First-principles data

[HSE06 hybrid DFT] SnAs, P_As center in a sheet, 1 in 18: substitution energy = 0.20 eV
[WC] TiInAgCu2Se4 (#111) (remark: doubtful: it includes the strain energy of another functional's geometry): formation energy = -0.42 eV/atom
[r²SCAN+rVV10] Cr2CoSe4 (#12), (110) surface, 10.2 Å film: work function = 5.26 eV
[optPBE-vdW] Al5Ru8Ti3 (#107), Va_Al (q = 0) center (site 5 of 5), 32-atom cell: density of states within about 0.4 eV of the Fermi level = 0.794 states/eV per atom
[DFT (PBEsol)] Ag2TeS2Se (#36), (010) surface, 12.6 Å film: ionization potential = 5.33 eV
[DFT (PBEsol)] Ti2WSi2 (P4/mbm), neutral W vacancy, 30-atom cell, from the pure elements: formation energy = 2.84 eV
[DFT (PBEsol)] Sn3Si5CGe7 (#8), Va_Si (q = 0) center (site 3 of 5), 48-atom cell: density of states within about 0.4 eV of the Fermi level = 0.178 states/eV per atom
[vdW-DF2] ZnPdF6 (#148), Ga_Zn center, 1 in 4: calculated widest gap near the Fermi level = 0.725 eV, calculated gap between filled and empty levels = 0.000 eV
[HSE06 hybrid DFT] CrTa2S6 (#12), Va_Ta (q = 0) center, 36-atom cell, from the pure elements (remark: doubtful: it includes the strain energy of another functional's geometry): formation energy = 4.25 eV
[r2SCAN meta-GGA] Sn2CdTe3 (#139), Bi_Sn center, 1 in 10: substitution energy = 0.26 eV
[r²SCAN+rVV10] Sn2SrBa2Sb4 (#12), (010) surface, 5.3 Å film: ionization potential = 3.35 eV
[r2SCAN meta-GGA] Ti3SiCN (#164), Va_C (q = 0) center, 48-atom cell: mean outward shift of the defect site's first shell of neighbours = 0.058 Å, largest shift of a host atom = 0.064 Å